At the r2SCAN+U level, NiMn4O8 [C2/m] shows a mean atomic volume of 11.2 Å^3/atom.

At the r2SCAN+rVV10 level, mercury uranium bromide (Hg3UBr6) [Pnnm, No. 58] shows a total magnetic moment per atom of 0.00 μB per atom.

According to r2SCAN+U+rVV10, cesium thallium copper chloride (Cs2TlCu2Cl6) [C2/m, No. 12] has an electric field gradient Vzz at Cs of 0.74 ×10²¹ V/m², an EFG asymmetry parameter η at the Cs site of 0.87, an unsigned quadrupole coupling constant (QCC) of Cs of 0.062 MHz, a Cs NQR frequency ν_NQR (highest line) of 0.012 MHz, an electric field gradient Vzz at Tl of 9.80 ×10²¹ V/m² and an EFG asymmetry parameter η at the Tl site of 0.11.

At the DFT-r2SCAN level, La2Zn4InSi3 [P-4m2] shows an electric field gradient Vzz at La of 4.89 ×10²¹ V/m², an EFG asymmetry parameter η at the La site of 0.50, an unsigned quadrupole coupling constant (QCC) of La of 24.4 MHz, a La NQR frequency ν_NQR (highest line) of 5.08 MHz, an electric field gradient Vzz at In of -15.9 ×10²¹ V/m² and an EFG asymmetry parameter η at the In site of 0.00.

According to r2SCAN+rVV10, Rb2AcBiSe4 [P2/m] has an electric field gradient Vzz at Bi of -3.38 ×10²¹ V/m², an EFG asymmetry parameter η at the Bi site of 0.92, an unsigned quadrupole coupling constant (QCC) of Bi of 34.5 MHz, a Bi NQR frequency ν_NQR (highest line) of 5.34 MHz, an electric field gradient Vzz at Ac of 12.1 ×10²¹ V/m² and an EFG asymmetry parameter η at the Ac site of 0.41.

At the r2SCAN shifted to the HSE06 gap level, strontium copper neptunium oxide (SrCuNpO5) [P-1, No. 2] shows a n(589 nm) at 36° from the a axis of 2.01, a 589 nm refractive index for polarization 21° off the c-axis of 2.10 and a principal refractive index at 589 nm (11° from b) of 2.26.

At the DFT-r2SCAN level, lanthanum platinum copper arsenide (La2Pt4CuAs3) [P-4m2, No. 115] shows a free-carrier plasma energy without interband screening of 3.49 eV, a lowest of the three principal unscreened plasma energies of 2.07 eV, a first (lowest) plasmon energy of 13.55 eV, an αs (opaque sample) of 50 %, a fraction of daylight transmitted by a 10-nm-thick film of 29 % and a width of the hyperbolic region of 0.00 eV.

According to r2SCAN+rVV10, potassium lead chloride (KPb2Cl5) [P21/c, No. 14] has a formation energy per atom of -1.69 eV atom⁻¹.

According to DFT-r2SCAN, Cu2Au8Zn3 intermetallic [Cmmm, No. 65] has an optical dielectric constant (real part, 633 nm) of -19 and an imaginary dielectric function ε2(633 nm) of 10.

According to DFT-r2SCAN, cesium rubidium zirconium fluoride (CsRbZrF6) [P-31c, No. 163] has an electric field gradient Vzz at F of 2.06 ×10²¹ V/m² and an EFG asymmetry parameter η at the F site of 0.10.

According to DFT-r2SCAN, Pd4PtAu4 intermetallic [I4/mmm, No. 139] has a minimum palladium–gold bond distance d_min of 2.81 Å and a minimum palladium–platinum bond distance d_min of 2.81 Å.

At the DFT-r2SCAN level, strontium platinum arsenide (Sr2Pt4As3) [I-4m2, No. 119] shows a mean Sr Bader volume of 17.4 Å³, a mean Pt Bader volume of 24.2 Å³ and a mean As Bader volume of 18.2 Å³.